Crystal	Space group	Method	AFQMC atomization energy per atom [eV atom⁻¹]	Relative correlation contribution to the cohesive energy [%]
Cl4Cu2Zn	I-42m	AFQMC on cohesion (with the RPA's size correction)	3.01	36